Simulation summary

Task: estimate the PET-OMat-S (machine-learned potential) result for LaPdGe (I4_1md) (remark: without LO-TO splitting).
Answer: top optical phonon 215 cm-1

Q: What does HSE06 hybrid DFT give for β-cobalt monoaluminide (remark: without LO-TO splitting)?
A: The top optical phonon is 341 cm-1.